## tetragonal SrSmAlO₄ in I4mm, #107
r2SCAN results
max. principal κ_L (300 K, BTE, r2SCAN): 7.70 W/m-K